Simulation summary

HSE06+D3(BJ) run on Pt2Se3S (space group P-3m1) (remark: doubtful: it includes the strain energy of another functional's geometry) finished: excess enthalpy over a mechanical mixture of P-3m1 PtSe2 and P-3m1 PtS2 = 7.513 meV/atom